DFT results

Compound, Space group, Case, Functional, Result
Co2Ni3Cu2Al7, #38, -2% equibiaxial strain in (010), DFT-r2SCAN, d_max from Al to its first coordination shell 2.938 Å; strain perpendicular to the (010) plane 1.111 %
In3AlSbP2As, Ima2, -2% biaxial strain in the (001) plane, DFT-HSE06, d_max from Al to its first coordination shell 2.617 Å; strain perpendicular to the (001) plane 1.976 %
CoNi3Al4, Pmmm, +1% biaxial strain in the (100) plane, DFT-r2SCAN, d_max from Al to its first coordination shell 2.499 Å; strain perpendicular to the (100) plane -1.028 %
CoNiAl12, P-1, -1.2% uniaxial strain along [001], DFT-r2SCAN, d_max from Al to its first coordination shell 2.961 Å
CoPtNi3Al3, #38, +1.5% equibiaxial strain in (010), DFT-r2SCAN, d_max from Al to its first coordination shell 2.826 Å; strain perpendicular to the (010) plane -1.025 %
Ag5Al4, #71, +2.4% equibiaxial strain in (010), DFT-r2SCAN, d_max from Al to its first coordination shell 3.007 Å; strain perpendicular to the (010) plane -2.916 %
IrCo2Cu2Al, Imm2, -, DFT-PBEsol, d_max from Al to its first coordination shell 2.714 Å
Hf4Fe4Cu2Rh2AlIn3, Fmm2, -, DFT-PBEsol, d_max from Al to its first coordination shell 2.634 Å
In2Al2NAs3, Pmm2, -, DFT-r2SCAN, d_max from Al to its first coordination shell 1.903 Å
TiAg6Al5, #65, +0.5% equibiaxial strain in (001), DFT-r2SCAN, d_max from Al to its first coordination shell 2.962 Å; strain perpendicular to the (001) plane -0.753 %
Ti2CuAl, #47, -1.5% equibiaxial strain in (001), DFT-r2SCAN, d_max from Al to its first coordination shell 2.843 Å; strain perpendicular to the (001) plane 1.386 %
InAlS2Se, Cmc21, -, HSE06+D3, d_max from Al to its first coordination shell 2.400 Å
Ag5Al6, #71, external pressure of 6 GPa, DFT-PBEsol, d_max from Al to its first coordination shell 3.145 Å; relative change in volume ΔV/V0 -5.646 %
Ti5Ni3Pd3Al, #44, external pressure of 6 GPa, DFT-r2SCAN, d_max from Al to its first coordination shell 2.552 Å; relative change in volume ΔV/V0 -3.413 %
Y2GaAl4Si, Amm2, +1.5% biaxial strain in the (001) plane, DFT-r2SCAN, d_max from Al to its first coordination shell 3.509 Å; strain perpendicular to the (001) plane -1.504 %
GaAl5As6, #25, external pressure of 1 GPa, DFT-PBEsol, d_max from Al to its first coordination shell 2.450 Å; relative change in volume ΔV/V0 -1.339 %
MoNiAg2Al6, Amm2, -3% uniaxial strain along [100], DFT-r2SCAN, d_max from Al to its first coordination shell 3.277 Å; mean transverse strain ε_trans 1.043 %
AlB2N3, #8, external pressure of 3 GPa, r²SCAN+rVV10, d_max from Al to its first coordination shell 1.955 Å; relative change in volume ΔV/V0 -3.372 %
InAl7N2P6, #25, -, DFT-r2SCAN, d_max from Al to its first coordination shell 2.398 Å
InAl7As7P, #8, external pressure of 8 GPa, DFT-r2SCAN, d_max from Al to its first coordination shell 2.407 Å; relative change in volume ΔV/V0 -8.425 %
NbW2Pt2Al4, #21, -, DFT-r2SCAN, d_max from Al to its first coordination shell 2.844 Å
Ti6W5Al, #71, -1.5% [100] uniaxial strain, DFT-r2SCAN, d_max from Al to its first coordination shell 3.182 Å; mean transverse strain ε_trans 0.522 %
In5AlP5Sb, #25, +1% [100] uniaxial strain, DFT-r2SCAN, d_max from Al to its first coordination shell 2.437 Å; mean transverse strain ε_trans -0.274 %
In3Al2P2N2As, #6, +2% [001] uniaxial strain, DFT-r2SCAN, d_max from Al to its first coordination shell 2.486 Å; mean transverse strain ε_trans -0.494 %